First-principles data

the gas-phase ion-pair formation e⁻ + Ru(CO)3(tBu-dad) → Ru(CO)2(tBu-dad)⁻ + CO⁺ + e⁻ (tBu-dad: 1,4-di-tert-butyl-1,4-diazabutadiene) was studied in r2SCAN-D4//ωB97X-D3(BJ) (remark: not checked against measurements), where its thermodynamic energy threshold E_thr at 0 K equals 13.81 eV.
The reaction Mo(NtBu)2(NMe2)2 → Mo(NtBu)(NMe2)2* + NtBu* (Mo(NtBu)2(NMe2)2 = bis(tert-butylimido)bis(dimethylamido)molybdenum) at a full inhibitor layer of aniline (bound by aniline → C6H6N* + ½ H2; 2.0 per nm²) on bare W(110) surface (1.48 nm² supercell) was studied in r2SCAN+rVV10 (remark: an unconfirmed saddle), where its d_TS(Mo–N), reacting atoms equals 3.04 angstrom, its d_TS(Mo–W), reacting atoms equals 3.89 angstrom and its d_TS(N–W), reacting atoms equals 1.84 angstrom.
gaseous Rh(PH3)⁻ (triplet, anion of: (phosphine)rhodium) was studied in PBE0-D3(BJ)//ωB97X-D3(BJ) (remark: the singlet is spin-contaminated, so the true gap is probably about twice this; a ground state's spin is unsure; more diffuse functions might bind the anion more), where its singlet–triplet electronic energy gap (E_S − E_T) equals 0.06 eV.
the aqueous cleavage of the Ge-Ge bond of GeH2(GeH3)-GeH3 (a cluster model of germanium) by OH⁻ (3 further explicit waters, etchant at 1 mol/L, direct path with no adduct) was studied in r2SCAN-D4/SMD//B3LYP-D4 (remark: this method missed its lab check; ωB97M-V's barriers for Ge and SiGe are far above those from measured etch rates), where its Gibbs free energy of activation ΔG‡ at 25 °C for the greatest climb from the reactants or any previously reached minimum equals 94.8 kJ/mol and its lg(k/s⁻¹) per bond from Eyring theory at 25 °C and c(etchant) = 1 mol/L equals -3.8.
Within rev-vdW-DF2, an ordered monolayer of the carboxylic acid C5H10O2 (R-COOH → RCOO* + ½ H2, R = butyl) on bare Cu(111) (remark: this kind of calculation missed its lab check) is found to have a packing density with the lowest energy per molecule among 3.64, 4.55 and 5.21 of 4.55 molecules/nm².
MeSH adsorbed on Si(100)-(2×1), with one Cl on each dimer atom (coverage 0.85 per nm², intact) was studied in r2SCAN+rVV10 (remark: not checked against measurements), where its adsorption energy, negative when adsorption is favourable equals -0.23 eV.
Within LAK on r2SCAN geometries, a Ga atom (bonded to 4 O; 3.32 Å from the defect) at interstitial H (charge -1; as a hydroxyl; nearest metals In at 2.5 Å, In at 2.5 Å, In at 2.8 Å, Zn at 2.8 Å and In at 3.0 Å) in InGaZnO4 quenched into the amorphous state at 270 K ps⁻¹ (remark: such values missed their lab check; a learned potential made the glass; metals trap two of the electrons, and in HSE06 such forms are almost never as stable as charge +1) is found to have a NQCC C_Q for Ga-71 of 12.3 MHz.
tetragonal (P42/nmc) ZrO2 with Y on 12.5% of the cation sites and compensating vacancies on 3.12% of the O sites, with the dopants filling adjacent cation planes in turn, normal to the polar phase's a axis (no external stress, supercell composition Zr28Y4O62) was studied in DFT (LDA) (remark: the same calculation in r2SCAN+rVV10 missed its lab check; the polar phase is strongly distorted), where its energy above the polar orthorhombic phase (Pca2_1) equals -51.5 meV per formula unit.
the decomposition of chemisorbed or physisorbed SiClI2 to surface-bound SiI2 and Cl on Co/Si-terminated CoSi(100) was studied in optB88-vdW//rev-vdW-DF2 (remark: the same calculation in rev-vdW-DF2 missed its lab check), where its E_TS − E_IS, with the adsorbed reactant as initial state equals 0.48 eV.
SiCl2I* on Si-terminated TiSi2(021) (C49 phase, cell with a < c < b) was studied in RPBE//rev-vdW-DF2 (remark: the same calculation in rev-vdW-DF2 missed its lab check; the surface itself rearranges; a bond is so stretched that an adsorbate may be little more than its pieces; some starts fell apart, so it may be short-lived), where its formation energy relative to HCl(g), SiH4(g), HI(g) and H2(g) equals -1.73 eV.
Within RPBE, C at the (11-21)[1-100] symmetric tilt grain boundary of hcp Ru (A = 0.84 nm² per solute) (remark: the same calculation in r2SCAN missed its lab check) is found to have a segregation energy from interstitial solution in bulk ruthenium to the energetically most favourable site (negative if bound) of -0.30 eV.
Within scalar-relativistic LDA, the isolated neutral Fe–Ir diatomic system (lowest-energy spin-unrestricted solution found) (remark: unlike r2SCAN's) is found to have a number of spin-up minus spin-down electrons with the atoms 1 Å apart of 1 and a number of spin-up minus spin-down electrons with the atoms 1.5 Å apart of 1.
Within DFT (r2SCAN), an added Ru atom in a-Si2N2O (q = -1, average of the lowest-energy sites of the cells) (remark: a learned potential made the glass; the guest binds to a flaw of the glass in some cells) is found to have a net atomic charge of Ru from Bader analysis of -0.38 e and a total spin magnetic moment of 1 μB.
the intermediate in the aqueous cleavage of the Si-O bond of Si(OH)-O at a corner of the cube Si8O12, whose other corners bear H (a cluster model of SiO2) by HF2⁻ (3 further explicit waters, etchant at 1 mol/L, associative path; at this point: adduct) was studied in ωB97M-V/SMD//B3LYP-D4, where its Si–O(leaving group) Wiberg bond index equals 0.69, its intrinsic atomic orbital (IAO) charge on the Si center equals 1.89 e, its IAO-derived partial atomic charge on the O being displaced equals -1.01 e and its bond order (Wiberg) of the new Si–F linkage equals 0.33.
a parallel bilayer of MgCl2 on H-MoTe2 with its upper layer shifted 1/6 of the cell's long diagonal from AbA AbC stacking (sites lettered from the bottom, anions in capitals, strained to a common lattice, AbA BcA is at 1/3) was studied in r2SCAN+rVV10 (remark: not checked against measurements), where its energy with respect to AbA BcA stacking equals 31.67 meV per unit cell, its vdW gap d_vdW (atomic plane to atomic plane) equals 3.769 angstrom and its out-of-plane potential difference (top minus bottom, in vacuum) equals 111.8 mV.
Within r2SCAN+rVV10, SiH(NMe2)3 adsorbed on amorphous SiO2 with 4.1 OH per nm² (coverage 0.69 per nm², intact) (remark: one small patch, and a learned potential made the glass; the surface is metastable, as it has a lower form) is found to have an E_def,surf of 0.30 eV, an energy cost of distorting the adsorbate from its free geometry to its adsorbed geometry of 0.18 eV, an interaction energy of adsorbate and substrate frozen in their adsorbed geometries of -1.73 eV and a non-local dispersion part of the adsorption energy of -0.56 eV.